At the GGA-PBEsol level, a 2D sheet of HfZrS₂Te₂ shows a work function φ of 5.08 eV.
According to r²SCAN, a (311) film of IrSn2 (about 8 Å thick, with Ge for the outermost Sn) has a work function φ of 4.71 eV.
According to GGA-PBEsol, a (100) slab of tetragonal intermetallic LaAu₂ZnGa in I-4m2, No. 119 (6.5 Å film) has a work function φ of 3.96 eV.
According to GGA-PBEsol, a (100) slab of tetragonal intermetallic Ag₈Al in I4/mmm, No. 139 (8.5 Å film) has a work function φ of 4.40 eV.
At the GGA-PBEsol level, the (100) surface of La2Cu2Ga in Immm (6.4 Å film) shows a work function φ of 3.18 eV.
At the WC level, a (0001) slab of rhombohedral intermetallic Co₃Al₄ in R-3m, No. 166 (6.4 Å film) shows a work function φ of 4.38 eV.
According to r²SCAN, a (11-20) slab of hexagonal intermetallic Co₂PdNi in P-6m2, No. 187 (7.7 Å film) has a work function φ of 4.35 eV.
At the MGGAC level, a (001)-oriented film of nickel monosilicide (about 8 Å thick) shows a work function φ of 4.54 eV.
According to optB86b-vdW, a 2D sheet of monoclinic AgBrCl in Cm, No. 8 (4 layers) (remark: doubtful) has a work function φ of 6.41 eV.
At the r2SCAN+SOC level, a (0001) slab of rhombohedral intermetallic Mg₃Au₂Ag₂ in R-3m, No. 166 (20.1 Å film) (remark: doubtful) shows a work function φ of 3.83 eV.
At the HSE level, a (11-20) slab of hexagonal intermetallic ZrAuGa in P-6m2, No. 187 (6.5 Å film) shows a work function φ of 4.49 eV.
According to DFT-LDA, a (100) slab of tetragonal cobalt platinum silicide Co₂PtSi₂ in P4/mbm, No. 127 (6.6 Å film) has a work function φ of 5.01 eV.
At the r2SCAN+rVV10 level, a (001) slab of tetragonal intermetallic IrNi₂ in I4/mmm, No. 139 (10.3 Å film) shows a work function φ of 4.93 eV.
At the optPBE-vdW level, a neutral Hf vacancy in a sheet of HfVS2Se2 (36-atom cell) (remark: doubtful) shows a work function φ of 5.83 eV.
At the GGA-PBEsol level, a (101) slab of tetragonal intermetallic Sc₂Pt₂In in P4/mbm, No. 127 (12.1 Å film) shows a work function φ of 3.57 eV.
According to r²SCAN, a (100) slab of tetragonal intermetallic Mo₂RuNi in I4/mmm, No. 139 (5.7 Å film) has a work function φ of 4.40 eV.